Simulation summary

BLYP predicts that TaMoN [No. 129] has a density of states within about 0.2 eV of the Fermi level of 0.274 states/eV per atom.

DFT-PBEsol predicts that Ca₂GeSi [No. 38] has a density of states within about 0.2 eV of the Fermi level of 0.471 states/eV per atom, a mean Fermi velocity of 3.571 10⁵ m/s, a shear modulus (Hill average) of 39.15 GPa, a Young's modulus (Hill average) of 94.53 GPa, a Drude plasma energy (mean over directions) of 3.037 eV and a resistivity times mean free path, ρλ (mean over directions) of 25.38 10⁻¹⁶ Ω m².